Calculated properties

[DFT (PBE)] H4NiO2BrCl (Cm) (remark: doubtful): conduction-band effective mass = 1.69 m0
[DFT (LDA)] GeC (P6_3/mmc): formation enthalpy = 0.92 eV per atom